DFT results

1. TaNbSn (No. 107): DFT-PBEsol density of states within about 0.4 eV of the Fermi energy 0.527 states/eV per atom
2. cobalt phosphorus trisulfide (No. 12), freestanding sheet, 2 layers: r2SCAN+rVV10 VBM depth below vacuum 4.99 eV
3. Hf6CoPt (No. 200): DFT-r2SCAN volume per atom 18.9 Å³ per atom
4. Li2SiTeSe2 (No. 36): DFT-PBEsol ρ_calc 3.679 g/cc, average nearest-neighbour interatomic distance 2.384 Å, lattice constant a 12.11 Å, unit-cell parameter b 7.258 Å, lattice constant c 6.729 Å, avg. distance from Te to its 4 NNs 2.689 Å
5. CsHSe (P-1): DFT (LDA) calculated widest band gap in the vicinity of the Fermi level 2.418 eV, calculated energy gap between occupied and unoccupied states 2.418 eV
6. WMo3Se4Te4 (No. 8), freestanding sheet, 3 layers: r2SCAN+D3(BJ) energy of cleavage 0.54 J m-2
7. RbAu3Si(11-20) (No. 160), 6.8 Å film: DFT-r2SCAN γ_surf 0.58 J m-2
8. InAl7P4As4 (Pm), Te substituting for P (site 2 of 4), 1 in 16: DFT-r2SCAN (remark: doubtful) substitutional energy 1.73 eV
9. La3Pt2Cu4, (001) thin film, about 8 Å thick ({10-11} on the underlying hexagonal axes): DFT-HSE06 vacuum work function 3.08 eV
10. TaMo3S7Se (No. 156), v_Se[0], 48-atom cell: r2SCAN+D3(BJ) density of states within about 0.4 eV of the Fermi energy 0.223 states/eV per atom
11. hexagonal ditantalum nitride (No. 162), B_N (site 2 of 2), 1 in 9: PET-OMAD-S (machine-learned potential) substitutional energy 1.71 eV
12. Ti4In (No. 71): DFT (LDA) density of states within about 0.2 eV of the Fermi energy 1.244 states/eV per atom
13. ZrAuGe2 (No. 129), Al_Ge (next to 4 Ge and 4 Zr), 1 in 16: DFT-HSE06 substitutional energy -0.04 eV
14. TaSn3Se8 (No. 164), Se_Sn[0] (site 2 of 2), 36-atom cell: rev-vdW-DF2 density of states within about 0.4 eV of the Fermi energy 0.246 states/eV per atom
15. ScZrRuGa (No. 99): DFT-PBEsol second-order elastic constant C13 107.7 GPa, second-order elastic constant C33 147.1 GPa, second-order elastic constant C44 76.19 GPa, polycrystalline Poisson's ratio ν (Hill average) 0.300, longitudinal wave velocity of the polycrystalline aggregate 5.340 km/s, polycrystalline transverse sound velocity 2.852 km/s
16. HfNb4MoN6 (R3), W substituting for Hf, 1 in 4: BEEF-vdW density of states within about 0.4 eV of the Fermi energy 0.181 states/eV per atom
17. Ag2MnF5 (C2/c), Hg substituting for Ag, 1 in 8: DFT-HSE06 substitutional energy 1.41 eV
18. Mo3S4 (No. 148): DFT (LDA) calculated widest band gap in the vicinity of the Fermi level 0.370 eV, calculated energy gap between occupied and unoccupied states 0.000 eV; vs expt.: band gap 0 eV (Mo6PbS8 type, a metal, no gap)
19. Zn8S5Te3 (No. 8): DFT-r2SCAN lattice constant a 27.14 Å, unit-cell parameter b 4.008 Å, lattice constant c 6.922 Å, interaxial angle β in the conventional cell 104.7 °
20. MnNiS4 (No. 12), freestanding sheet, 2 layers: MS-PBEl VBM depth below vacuum 5.73 eV
21. gadolinium titanate (No. 227), Sr_Gd, 1 in 8: DFT-PBEsol net spin magnetization integrated over the cell 48 μB, maximum local spin moment 6.818 μB
22. CaLaPd5P2 (No. 123): DFT-r2SCAN density of states within about 0.4 eV of the Fermi energy 0.233 states/eV per atom
23. YWN3(100) (No. 40), 7.5 Å film: HSEsol calculated min. direct gap 3.406 eV
24. Pt3CuAl8 (No. 12), Au_Pt (site 2 of 2), 1 in 9: DFT-PBEsol (remark: doubtful) substitutional energy 1.19 eV